Crystal & Case & Functional & Remark & Result \\
\hline
the reaction Al(Me-amd)(C2H5)2* → Al(Me-amd)(C2H5)* + C2H5* on Al/Cu-terminated η2-CuAl(001) (axes b < c < a) & Me-amd: N,N'-dimethylacetamidinate & harmonic transition-state theory on optB88-vdW//rev-vdW-DF2 & the same calculation in rev-vdW-DF2 missed its lab check on barriers; no saddle was found on the path & log10 of the forward rate constant in s⁻¹ (200 °C) 9.6; log10 of the forward rate constant in s⁻¹ (300 °C) 10.6; log10 of the forward rate constant in s⁻¹ (400 °C) 11.2; log10 of the backward rate constant in s⁻¹ (300 °C, per site at unit coverages) 1.4; log10 of the reaction probability per collision from the gas (300 °C) 0.0 \\
N$_{2}$H$_{4}$* → NH$_{2}$NH* + H* on Mo(110) precovered with 1.1 C$_{6}$H$_{6}$/nm² & 1.75 nm² cell & harmonic transition-state theory on optB88-vdW//rev-vdW-DF2 & the same calculation in rev-vdW-DF2 missed its lab check on clean surfaces' barriers & log10 of the forward rate constant in s⁻¹ (200 °C) 9.0; log10 of the forward rate constant in s⁻¹ (300 °C) 9.7; log10 of the forward rate constant in s⁻¹ (400 °C) 10.2; log10 of the backward rate constant in s⁻¹ (300 °C, per site at unit coverages) -3.1 \\
HI* dissociation to H* + I* on Si-precovered (9.8 nm⁻²) Si-terminated NbSi$_{2}$(10$\bar{1}$2) & 1.53 nm² cell & harmonic transition-state theory on RPBE//rev-vdW-DF2 & an adsorbed state may be short-lived; no saddle, as the path falls straight to the products; the reactant is unbound in this method, so this means little & log10 of the forward rate constant in s⁻¹ (200 °C) 13.0; log10 of the forward rate constant in s⁻¹ (300 °C) 13.1; log10 of the forward rate constant in s⁻¹ (400 °C) 13.1 \\
Si$_{2}$Cl$_{6}$* → 2 SiCl$_{3}$* reaction on silicon-terminated tetragonal MoSi$_{2}$(112) precovered with 4.8 bromine atoms per nm² & 1.24 nm² cell & harmonic transition-state theory on optB88-vdW//rev-vdW-DF2 & the same calculation in rev-vdW-DF2 missed its lab check on clean surfaces' barriers; the surface itself rearranges; the layer rearranges into a higher form than its reference, and a lower one may exist; the barrier may be too low, as DFT didn't follow the whole path; DFT didn't follow the whole path; may be too fast, as any rise to the separated fragments isn't counted & log10 of the forward rate constant in s⁻¹ (200 °C) -11.3; log10 of the forward rate constant in s⁻¹ (300 °C) -7.2; log10 of the forward rate constant in s⁻¹ (400 °C) -4.3; log10 of the reaction probability per collision from the gas (300 °C, if the layer doesn't block it) -19.7 \\